DFT results

At the PET-MAD-S 1.6 (machine-learned potential) level, InBPAs (space group P3m1, no. 156) shows a formation energy from the elements of 0.03 eV/atom.
At the PBE level, ThCr2Si2-type barium iron arsenide (remark: doubtful: it includes the strain energy of another functional's geometry) shows a formation energy from the elements of -0.53 eV/atom.